With optB88-vdW//rev-vdW-DF2, we obtain for the reaction Ru(tmm)(CO)3* → Ru(CO)3* + tmm* on Ru(0001) precovered with 5.0 O per nm² (1.59 nm² cell, tmm: trimethylenemethane) (remark: the same calculation in rev-vdW-DF2 missed its lab check on clean surfaces' barriers; DFT didn't follow the whole path; the clean surface's value is doubtful; it binds differently on the clean surface) a ΔΔE_TS (covered − clean, each vs. gas phase) of 1.00 eV.
With r2SCAN on r2SCAN+rVV10 geometries, we obtain for the reaction B-N + H2 → B-H + H-N of one molecule with one B-N bond in amorphous SiBCN with 8% H (modelled as Si28B24N54C8H10) (at one 1.46 Å bond picked for a low transition state, with the attacked B bonded to 1 N and 2 C, and the leaving N to 1 B and 2 Si at angles of 98° and 130° to the bond) (remark: not checked against measurements; the glass is a bond-switching model; this glass's gap and easiest reactions may be those of defects) an energy of the molecular precursor state relative to the gas-phase molecule plus the empty glass of -0.06 eV.
With optB88-vdW//rev-vdW-DF2, we obtain for the reaction Ti(NH)I* → Ti(NH)* + I* on N/Ti-terminated TiN(100) (remark: this method puts whole depositions too far uphill) a ΔE<sub>r</sub> (each adsorbed species calculated separately) of 1.27 eV.
With LAK + Landauer transport, we obtain for the Rh2Si-terminated MnP-type RhSi(101) / 7 atomic planes of N-terminated rock-salt TiN(111) / Rh2Si-terminated MnP-type RhSi(101) junction (stack listed bottom to top, 4:14:4 surface unit cells, maximum strain 3.8%, twist between close-packed rows of successive crystals 8° then 8°, leads aligned) (remark: the same calculation in r2SCAN missed its lab check on sharp joins of pure metals; an idealized interface; may not be converged; a lower structure may exist) a RA product of 11.3 fΩ m², a mean probability of electron backscattering at the interface of 69.5 % and an areal Landauer conductance of 0.06178 ×10¹⁵ S/m².
Calculations on monoclinic (P21/c) HfO2 with In on 6.25% of the cation sites and Nb on 6.25% of the cation sites (stress-free, one quasi-random Hf28In2Nb2O64 cell) with DFT-r2SCAN (remark: not checked against measurements) yield a total energy relative to the ferroelectric orthorhombic phase (Pca21) of -53.3 meV per formula unit.
With TASK on r2SCAN geometries, we obtain for the F-43m phase of SiGe with P-for-Si substitution at 6.25% of the Si positions (doping level 1.5×10²¹ cm⁻³) (atomically ordered alloy, neutral dopants on a regular lattice, r2SCAN cell of the dopant-free crystal, SOC off) (remark: not checked against measurements) an energy of the L-point electron valley measured from the conduction-band edge, without doping of 0.541 eV.
Calculations on zinc blende Al0.67Sc0.33N with Ti on 4.17% of the cation sites and C on 4.17% of the anion sites (stress-free, one quasi-random Al30Sc16Ti2C2N46 cell) with DFT-r2SCAN (remark: not checked against measurements) yield an energy relative to the wurtzite phase of 116.3 meV per formula unit.
Calculations on migration of the Ru interstitial in IrO<sub>2</sub> (No. 136) with RPBE on r2SCAN geometries (remark: not checked against measurements) yield a migration energy along [001] of 0.08 eV, a barrier to long-range 3D migration of 1.38 eV and a transition-state solution energy of Ru, highest saddle, vs. elemental bulk Ru of 4.84 eV.
With HSE06 (relaxed in HSE06), we obtain for a peroxide O-O bond arising from self-trapping of holes (net charge +2) in amorphous In-Ga-Zn-O with [In]:[Ga]:[Zn] = 2:1:3 (on atoms within a few Å of an O site at the VBM, initially bonded to Zn (1.93 Å), In (2.04 Å) and In (2.07 Å)) (remark: a learned potential made the glass; not checked against measurements, and a related check on crystals missed; one site in one model) an effective correlation energy U of -0.25 eV.
Calculations on solid Hf(C5H4Me)2Cl2 (4 formula units per primitive unit cell of the Pnma molecular crystal) with PBE0-D4//rev-vdW-DF2 (remark: the same calculation in rev-vdW-DF2 missed its lab check on differences between like compounds; melting and decomposition are ignored; this method overstates metal-organics' vapor pressures, on average over tenfold) yield a log10(p<sub>vap</sub>/Pa) at 25 °C of -1.1, a log10(p<sub>vap</sub>/Pa) at 100 °C of 2.4, a log10(p<sub>vap</sub>/Pa) at 150 °C of 4.0, a log10(p<sub>vap</sub>/Pa) at 200 °C of 5.3 and a sublimation temperature at 1 Torr vapor pressure of 367 K.
Calculations on the surface reaction CH<sub>3</sub>O_ads → HCHO_ads + H_ads on single-crystal Mo(110) with harmonic transition-state theory on optB88-vdW//rev-vdW-DF2 (remark: the same calculation in rev-vdW-DF2 missed its lab check on barriers) yield a log10 of the forward rate constant in s⁻¹ at 200 °C of 4.1, a log10 of the forward rate constant in s⁻¹ at 300 °C of 5.7, a log10 of the forward rate constant in s⁻¹ at 400 °C of 6.7 and a common logarithm of the rate constant of the back reaction in s⁻¹ per site, at 300 °C and unit coverages of 3.7.
With DFT-r2SCAN, we obtain for N on O's site in amorphous In-Ga-Zn oxide (In:Ga:Zn = 1:3:2) (at an O site originally bonded to Ga at 1.84 Å, Ga at 1.85 Å, Zn at 1.99 Å) (remark: a learned potential made the glass; not checked against measurements, and a related check on crystals missed; the RPA puts such levels lower in energy; one site in one model) a (+1/-1) defect level below the bottom of the conduction band of 0.88 eV.
With rev-vdW-DF2//r2SCAN+rVV10, we obtain for the etch step *Mg + *OH + HF(g) → *Mg-F + H2O(g) (HF turning OH into H2O; once the site has reacted with 1 HF) on adsorbate-free MgO(100) (A<sub>cell</sub> = 1.41 nm²) (remark: not checked against measurements) an initial-state adsorption energy E<sub>ad</sub> (negative for binding) of -1.17 eV and an overall reaction energy (isolated reactants to isolated products) of -0.34 eV.
With DFT-PBEsol, we obtain for ZrO<sub>2</sub> in the tetragonal P42/nmc structure with Pb replacing 6.25% of the cations, charge-balanced by vacancies on 3.12% of the O sites (fully relaxed Zr<sub>30</sub>Pb<sub>2</sub>O<sub>62</sub> supercell, one special quasi-random structure) (remark: the same calculation in r2SCAN+rVV10 missed its lab check) a total energy relative to the ferroelectric orthorhombic phase (Pca21) of 9.0 meV per formula unit.
Calculations on the etch step H2O2(g) → H2O (near the surface, with no covalent bond to it) + O (on its neighbour Si and the site's own Si), with the surface's Si-Si (the named bond) parted (the first reaction of H2O2 near the Si-Si back bond of (*Si)2SiF2; once the site has reacted with 1 HF) on Si(111) covered by 1 ML H (one per top Si atom) (1.15 nm² slab cell) with RPBE//r2SCAN+rVV10 (remark: not checked against measurements) yield a binding energy of the reactant on the surface before reaction (negative if bound) of 0.05 eV and a reaction energy from the separated reactants to the product of -4.36 eV.
Calculations on the reaction Rh(acac)(CO)2* → Rh(CH3C(O)CHC(CH2)O)(CO)2* + H* on Rh(111) precovered with 3.8 NH per nm² (1.57 nm² cell, acac: acetylacetonate) with harmonic transition-state theory on optB88-vdW//rev-vdW-DF2 (remark: the same calculation in rev-vdW-DF2 missed its lab check on clean surfaces' barriers; may be too fast, as any rise to the separated fragments isn't counted) yield a log10 of the forward rate constant in s⁻¹ at 200 °C of 8.4, a log10 of the forward rate constant in s⁻¹ at 300 °C of 9.1, a log10 of the forward rate constant in s⁻¹ at 400 °C of 9.6 and a log10 γ (reaction probability per gas-phase collision with the surface, no blocking by the layer, 300 °C) of 0.0.